Calculated properties

β-Si3N4(0001) with 6.0 Si-H/nm² and 6.0 NH/nm², aniline adsorbed, 1.50 nm² cell; r2SCAN+rVV10 (remark: not checked against measurements); molecular adsorption energy (negative if bound): -0.63 eV
an interstitial O2 molecule in amorphous In-Ga-Zn oxide (In:Ga:Zn = 2:1:3), charge 0, as a triplet O2 molecule, with O bonded to Zn at 2.15 Å, and O bonded to no metal; r2SCAN (remark: a learned potential made the glass); O–O bond length: 1.221 Å; highest harmonic LVM wavenumber of the defect in a rigid host: 1466 cm^-1; average partial charge of that oxygen from Bader analysis: -0.10 e